formula & symmetry & case & method & result \\
\hline
chalcostibite copper antimony disulfide & - & germanium replacing sulfur (3-fold site), 1 out of 16 & r²SCAN & cell parameter a 6.120 Å; b lattice parameter 3.759 Å; c 14.62 Å; mean distance between the dopant and its 3 nearest neighbours 2.512 Å; atomic volume change ΔΩ/Ω$_0$ 0.122 % \\
potassium lithium vanadium oxide (KLi$_2$VO$_4$) & I$\bar{4}$2m, No. 121 & - & HSE & cell parameter a 5.306 Å; density ρ 2.766 g/cm3; mean nearest-neighbor separation 1.913 Å; average distance from Li to its 4 nearest neighbors 2.092 Å \\
Ti-Pt-Al compound Ti$_6$Pt$_7$Al$_{16}$ & Fm$\bar{3}$m, No. 225 & indium replacing aluminum (13-fold site), 1 out of 16 & r²SCAN & cell parameter a 12.23 Å; mean distance between the dopant and its 13 nearest neighbours 2.940 Å; atomic volume change ΔΩ/Ω$_0$ 1.716 % \\
potassium antimonide (K$_3$Sb$_2$) & C2/c, No. 15 & - & r²SCAN & cell parameter a 9.256 Å; b lattice parameter 9.533 Å; c 9.266 Å \\
Sc2ZnO4 & Fd-3m & Pb substituting for Sc, 1 in 8 & r²SCAN & cell parameter a 8.818 Å; mean distance between the dopant and its 6 nearest neighbours 2.311 Å; atomic volume change ΔΩ/Ω$_0$ 3.165 % \\
TaMo$_3$Se$_6$Te$_2$ & P$\bar{6}$m2, No. 187 & indium replacing molybdenum (site 1 of 2), 1 out of 12 & r²SCAN+D3(BJ) & cell parameter a 3.413 Å; c 26.52 Å; mean distance between the dopant and its 6 nearest neighbours 2.675 Å; atomic volume change ΔΩ/Ω$_0$ 2.103 % \\
germanium(IV) sulfide & I$\bar{4}$2d, No. 122 & cadmium replacing germanium, 1 out of 10 & r²SCAN & cell parameter a 5.550 Å; c 9.390 Å; mean distance between the dopant and its 4 nearest neighbours 2.514 Å; atomic volume change ΔΩ/Ω$_0$ 0.054 % \\
cesium strontium manganese bromide (Cs$_2$SrMnBr$_6$) & P$\bar{3}$m1, No. 164 & - & r²SCAN & cell parameter a 7.837 Å; c 7.259 Å \\
CdIn4Sb4S & Cm & - & r²SCAN & cell parameter a 7.913 Å; b lattice parameter 4.571 Å; c 18.66 Å \\
Fe-Co-Ni compound Fe$_2$CoNi$_4$ & R3m, No. 160 & aluminum replacing nickel (site 3 of 4), x_Al = 6.25% & GGA-PBEsol & cell parameter a 2.466 Å; c 42.55 Å; mean distance between the dopant and its 12 nearest neighbours 2.482 Å; atomic volume change ΔΩ/Ω$_0$ 0.766 % \\
magnesium tin zinc oxide (MgSn$_2$ZnO$_4$) & Pm, No. 6 & - & r²SCAN+D3(BJ) & cell parameter a 4.094 Å; b lattice parameter 4.027 Å; c 6.918 Å \\
Ti-Nb-Mo-Co compound TiNbMoCo & F$\bar{4}$3m, No. 216 & - & GGA-PBEsol & cell parameter a 6.143 Å \\